DFT (r2SCAN) run on SnS2 (space group P42/mnm) finished: magnetization M = 0.00 Bohr magnetons per atom
hybrid DFT (HSE06) run on ordered Mg0.8Zn0.2Se (space group R3m) finished: theoretical energy gap = 3.05 eV
Boltzmann equation in r2SCAN, with Al's mass set to 69.7 run on chalcopyrite AlCuTe2, temperature: 300, mass of: Al, mass: 69.7 finished: relative coherence contribution to the lattice thermal conductivity at 300 K (BTE, r2SCAN, one element's mass changed) = 1.08 %, 4-phonon to total scattering rate ratio τ_4ph⁻¹/τ_tot⁻¹ for heat-carrying modes with one element's mass rescaled (phonon BTE, r2SCAN, 300 K) = 15.8 %, phonon mean free path at 50% cumulative lattice thermal conductivity at 300 K (BTE, r2SCAN, one element's mass changed) = 181.5 nm, κ_L along a at 300 K (BTE, r2SCAN, one element's mass modified) = 10.95 W m⁻¹ K⁻¹, κ_L along b at 300 K (r2SCAN, phonon BTE, modified mass for one element) = 10.95 W m⁻¹ K⁻¹, κ_ph ∥ c (300 K, phonon BTE, DFT-r2SCAN, modified mass for one element) = 11.10 W m⁻¹ K⁻¹
DFT (r2SCAN) run on NaFe2Mo2O8(OH)·H2O (space group Cm), (201) surface finished: E_surf = 0.51 J/m^2
r2SCAN+rVV10 run on ordered Hg0.75Cd0.25Te (space group P-43m), (100) surface finished: IP = 5.36 eV
DFT (r2SCAN) run on ScPdGe (space group P-62m) finished: modulus of rigidity (G) = 61 GPa, Young's modulus = 159 GPa
Meep, on r2SCAN run on Al4Co5Ge (space group P4/mmm) finished: image contrast of the mask's dense lines = 95.8 %, best focus (BF) difference between two pitches on the photomask = 5.1 nm
r2SCAN+rVV10 run on GaSr3P3 (space group Cmce) finished: BTE-calculated LTC along the a axis at 300 K using r2SCAN = 2.29 W m⁻¹ K⁻¹, κ_lat,b (300 K, BTE, r2SCAN) = 2.59 W m⁻¹ K⁻¹, c-axis phonon thermal conductivity κ_ph at T = 300 K (Boltzmann transport equation, r²SCAN meta-GGA) = 2.81 W m⁻¹ K⁻¹, Λ at κ_cum/κ_L = 0.5 (r2SCAN phonon BTE, 300 K) = 56.0 nm, isotope-pure κ_ph at T = 300 K, averaged over directions (BTE, r2SCAN) = 2.57 W m⁻¹ K⁻¹, relative weight of four-phonon processes in the scattering of heat-conducting phonons at 300 K (r2SCAN Boltzmann transport) = 5.6 %